Simulation summary

Formula  Symmetry  Case  Theory  V/N [Å³/atom]
Mg4VN4  P-43m  +2.4% biaxial strain in the (001) plane  GGA-PBEsol  12.5
orthorhombic Ag5CuSn2  Pmm2, no. 25  -3% biaxial strain parallel to (100)  GGA-PBE  18.5